Computed values

According to DFT-PBEsol, a (111) superlattice of perovskite BaTiO3 and CaTiO3 (3 and 1 cation planes in turn, stress-free, space group P1) (remark: not checked against measurements) has a lowest Γ-point optical phonon frequency (40-atom cell, no LO-TO splitting) of 77 cm⁻¹ and a Gamma-point frequency of the top optical branch (40-atom cell, nonanalytic term omitted) of 796 cm⁻¹.
At the DFT-PBEsol level, BaTiO3 perovskite with 2 Ba→K and 2 Ti→Nb substitutions per 8 formula units (SG Cm, 1 SQS cell, unstressed) (remark: not checked against measurements) shows a lowest Γ-point optical phonon frequency (40-atom cell, no LO-TO splitting) of 93 cm⁻¹ and a Gamma-point frequency of the top optical branch (40-atom cell, nonanalytic term omitted) of 822 cm⁻¹.